formula & space group & theory & result \\
\hline
Cs$_{2}$Pd$_{2}$Au & R-3m, #166 & r²SCAN+rVV10 & imaginary part of the interband dielectric function at 0.5 eV 5.8; imaginary part of the interband dielectric function at 0.75 eV 9.6; imaginary part of the interband dielectric function at 1 eV 8.6; imaginary part of the interband dielectric function at 1.25 eV 7.1; imaginary part of the interband dielectric function at 1.5 eV 6.1; imaginary part of the interband dielectric function at 2 eV 4.2 \\
Y$_{3}$NiRh$_{2}$ & P4/mmm, #123 & r2SCAN & bare plasma frequency ω$_{pl}$ 4.53 eV; v$_{F}$,rms 5.44 ×10⁵ m/s; resistivity–mean free path product (ρλ) 14.3 ×10⁻¹⁶ Ω m²; lowest plasma frequency ω$_{p}$ 4.05 eV; maximum Drude plasma frequency 5.37 eV; product of bulk resistivity and mean free path (ρ$_{0λ}$) along the optimal axis 11.8 ×10⁻¹⁶ Ω m² \\